First-principles data

[DFT-PBEsol] cluster of 5 Ag atoms on adsorbate-free Si(100) in the p(2×2) buckled-dimer reconstruction, lowest-energy geometry found, no chemical reaction with the support (remark: the same calculation in r2SCAN+rVV10 missed its lab check; may include a change of the surface itself): binding energy per atom relative to isolated adatoms (positive = bound) = 0.29 eV, detachment energy of one atom to an isolated adatom = 0.39 eV
[hybrid DFT (HSE06)] interstitial H in amorphous In-Zn-O with an In/Zn atomic ratio of 1/2, 156-atom supercell, sample 1, EF at the CBM, referenced to ½H2 (remark: a learned potential made the glass; the activation energy is too high, to judge by measurements): E_f + Em (lowest formation energy, long-range migration barrier), q = +1 = 0.10 eV
[PBEsol on rescaled r2SCAN geometries] cubic Pd (space group Fm-3m), bound vacancy–chlorine pair, equilibrium vacancies, 1 bar Cl2, compound formation excluded (remark: not checked against measurements; run without spin, though r2SCAN would give the crystal moments): log₁₀ solubility of Cl (Cl/host atomic ratio) at 100 °C = -21.5, log₁₀ solubility of Cl (Cl/host atomic ratio) at 400 °C = -13.1, log₁₀ solubility of Cl (Cl/host atomic ratio) at 800 °C = -9.2
[PBE0-D3(BJ)/SMD//B3LYP-D4] Si(OH)3–OSi(OH)3 + H3O⁺(aq) (Si–O acid hydrolysis, SiO2 cluster model), 4 extra explicit H2O, [etchant] = 1 M, associative alternative to the lowest pathway found (remark: this method missed its lab check; probably too high, as the hydronium must stay beside the bond): largest free energy barrier at 25 °C measured from the reactants or any preceding minimum = 82.7 kJ mol⁻¹
[LAK on r2SCAN geometries] amorphous In2O3, In atom (bonded to 5 O at 2.13 to 2.17 Å), defect-free, quenched sample 4 (remark: such values missed their lab check, which had only other elements; a learned potential made the glass): ¹¹⁵In NMR quadrupolar coupling parameter C_Q = 245 MHz
[r2SCAN ΔSCF on r2SCAN+rVV10 geometries] clean Co(0001), C atom (bonded to 3 H and Si; one of 2 alike) of intact adsorbed SiMe2(NMe2)2, adsorbate coverage of 1.19 per nm² (remark: not checked against measurements): initial-state part of the C 1s shift (relative to C bonded to 3 H and Si in gaseous SiMe2(NMe2)2, after adding the adsorbate-free surface's work function) = 2.08 eV
[ωB97M-V//ωB97X-D3(BJ)] gaseous LuS, name: lutetium monosulfide: Lu 6s component of the MO hosting the attached electron after geometry relaxation of the anion = 65 %, S 3p component of the MO hosting the attached electron after geometry relaxation of the anion = 17 %, residual weight of the relaxed anion's extra-electron orbital after projecting out the occupied free-atom shells = 13 %, root-mean-square radius of the excess electron's orbital at the optimized anion geometry = 2.5 angstrom
[HSE06+rVV10 on r2SCAN+rVV10 geometries] single Cs adatom on a free-standing pristine 1T-ZrS2 monolayer (remark: the same calculation in r2SCAN+rVV10 missed its lab check): E_sheet + E_free atom − E_sheet+atom at the most stable site = 3.07 eV
[r2SCAN+rVV10] TiN(111), with a full layer of O in the places of the next N, and H on one O in three, reaction O-H* + MoOF4 → O-MoF4(OH)*, 0.93 nm² cell (remark: this method missed its lab check on barriers): ΔETS (vs. separated reactants) = -1.36 eV
[r2SCAN+rVV10] TiO2/SnO2 superlattice (rutile phase, (001) stacking), periodic 2/2 stack of cation planes, vanishing stress tensor, sp. gr. P-421m (remark: not checked against measurements): effective number of nearest neighbors around Sn = 6, largest tin shift from the ideal position = 0.02 angstrom, largest oxygen shift from the ideal position = 0.08 angstrom
[r2SCAN+rVV10] otherwise H-terminated Si(110), reaction PH3(g) → PH2* + H* (dissociative adsorption; PH2 goes to the Si atom and H to the Ge atom) at two bonded surface atoms (bare Si and bare Ge), slab model with a 1.25 nm² lateral cell: ΔZPE‡ (transition state minus adsorbed state) = -0.11 eV, change in the transition-state energy on including ZPE, versus separated reactants = -0.01 eV, ΔZPE_ads before reaction = 0.11 eV, difference in zero-point energy between the product and the separated reactants (product minus reactants) = 0.06 eV
[r2SCAN ΔSCF] indium zinc oxide (amorphous, 5 In per 1 Zn), O atom (neighbours Zn at 2.07 Å (which has 5 O), In at 2.10 Å (4 O), In at 2.21 Å (5 O), In at 2.22 Å (5 O); 3.75 Å from the defect) at interstitial H (charge -1; as H on metal; nearest metals In at 1.9 Å, In at 1.9 Å, Zn at 2.8 Å, Zn at 2.9 Å and In at 3.1 Å) (remark: not checked against measurements; a learned potential made the glass; usually not the lowest form at this charge; includes a lasting rearrangement of the glass; without the cell's charged background, about 0.2 eV higher per unit of positive charge): O 1s XPS binding energy shift vs. the mean over O atoms in the defect-free film = -0.22 eV
[LC-ωPBE-D3(BJ)/SMD//B3LYP-D4 with no outer waters] aqueous equilibrium [Sb(OH)4]⁻ + C6H6O2 ⇌ [Sb(C6H4O2)(OH)2]⁻ + 2 H2O, ligand, in any protonation state: catecholate (remark: not checked against measurements, and ωB97M-V/SMD's mean absolute error on binding constants is 8.1 log units): logarithmic equilibrium constant log K at 25 °C = 10.3
[r2SCAN on r2SCAN+rVV10 geometries] a free-standing (011) film of 8 cation layers cut from polar orthorhombic (Pca21) HfO2, polar axis c, with 2 × (OH⁻ added on the positive face and H⁺ added on the negative face) per 37 Å² cell (remark: not checked against measurements): bulk energy of the parent phase with respect to monoclinic P21/c bulk = 61.7 meV per cation
[B2GP-PLYP-D3(BJ)//ωB97X-D3(BJ)] gas-phase dissociative ionization e⁻ + CF3CF=CH2 → CF3 + CH2=CF⁺ + 2 e⁻, parent molecule: 2,3,3,3-tetrafluoropropene (remark: this method's mean absolute error is over its lab check's limit): thermochemical threshold Eth(0 K) = 13.27 eV
[LAK + Boltzmann transport with a constant mean free path] CrB-type ZrAl, relaxed using the r2SCAN functional, a the shortest axis and b the longest (remark: not checked against measurements): transverse ordinary magnetoresistance Δρ/ρ0 (three-axis mean, B × mean free path = 100 T·nm) = 0.74 %, transverse ordinary magnetoresistance Δρ/ρ0 (three-axis mean, B × mean free path = 1000 T·nm) = 26 %, three-axis-averaged longitudinal orbital magnetoresistance at Bλ = 100 T·nm = 0.42 %, three-axis-averaged longitudinal orbital magnetoresistance at Bλ = 1000 T·nm = 11 %
[ωB97M-V/SMD//B3LYP-D4] Ge-H bond breaking on germanium with H2O as the attacking species (Ge(GeH3)3-H cluster, aq.), microsolvated by 3 additional waters, in pure water, direct adduct-free channel (remark: this method missed its lab check): Eel(reactant complex) − Eel(separated reactants) = -25.6 kJ mol⁻¹, electronic energy of the transition state relative to the separated reactants (Ge-O forms, Ge-H breaks and 4 H transfers) = 157.0 kJ/mol, Eel(product complex) − Eel(separated reactants) = 1.6 kJ mol⁻¹
[DFT (r2SCAN)] missing oxygen atom in amorphous In-Ga oxide with an In-to-Ga atomic ratio of 1:5, mean over O sites whose first shell is 1 In + 2 Ga (remark: a learned potential made the glass; not checked against measurements): ΔE_site relative to the average oxygen site (charge +2) = 0.08 eV
[r2SCAN on r2SCAN+rVV10 geometries] bare AlN(10-10), Cl atom (bonded to Al, and to Al of the surface) of intact adsorbed AlMe2Cl, coverage 1.08 per nm² (remark: at best metastable, as a reacted form is lower): Bader effective charge of chlorine in the ground state = -0.86 e, Cl Bader charge (core-hole state, incl. hole charge) = -0.07 e, extra electrons in the adsorbate's Bader volumes with the core hole relative to the ground state (overestimate of charge transfer) = 0.16
[DFT-PBEsol] RuAl6 (space group Cmcm), r2SCAN structure, axes b < a < c: G/A (ballistic) across (001) = 0.328 ×10¹⁵ S/m², G/A (ballistic) across (100) = 0.168 ×10¹⁵ S/m², G/A (ballistic) across (010) = 0.384 ×10¹⁵ S/m², G/A (ballistic) across (110) = 0.313 ×10¹⁵ S/m², G/A (ballistic) across (101) = 0.260 ×10¹⁵ S/m², G/A (ballistic) across (011) = 0.378 ×10¹⁵ S/m²
[B3LYP-D4/C-PCM with no outer waters] [Ni(HSO4)(H2O)5]+ in aqueous media, octahedral, triplet, ligand bound by 1 sulfuryl O, protonated at sulfuryl O; ligand, in any protonation state: sulfate: bond length from Ni to the ligand's sulfuryl O = 2.091 Å, r_min(Ni–O_water) = 2.071 angstrom, longest Ni–water bond distance = 2.124 angstrom
[r2SCAN+rVV10] 4H-SiC(0001) that is otherwise covered with H, reaction SiHCl3(g) → SiCl3* + H* (dissociative adsorption) at two neighbouring top atoms (bare Si and bare Si), slab model with a 0.98 nm² lateral cell (remark: its electronic state is in doubt): R(Si-Si) in the transition-state geometry, new bond = 3.58 angstrom, R(H-Si) in the transition-state geometry, new bond = 2.01 angstrom, TS bond length of the Si–H bond that is cleaved = 1.56 angstrom, νi(TS), lower bound = 383 cm-1
[optB88-vdW//rev-vdW-DF2] reaction ZrBr4* → ZrBr3* + Br* on Si-terminated ZrSi2(021) (axes c < a < b) (remark: the same calculation in rev-vdW-DF2 missed its lab check): Ea from the adsorbed reactant = 0.29 eV, transition-state energy relative to the gas-phase reactant = -1.42 eV
[ωB97M-V//ωB97X-D3(BJ)] the gas-phase dissociation CHI3⁻ → CHI2 + I⁻ (remark: not checked against measurements): E_diss at 0 K = 0.41 eV